Calculated properties

Q: What does HSE06 give for interstitial H (charge 0; as H on metal; nearest metals Zn at 1.8 Å, Zn at 1.9 Å, In at 2.5 Å, Ga at 2.8 Å and Zn at 3.4 Å) in a-InGaZnO$_4$ (cooling rate 3 K/ps) (remark: not checked against measurements; a learned potential made the glass; the structure isn't a minimum in HSE06)?
A: The energy relative to the mean of the two neighbouring charge states (positive if this form is never stable, counting only the hydride at -1) is 2.31 eV.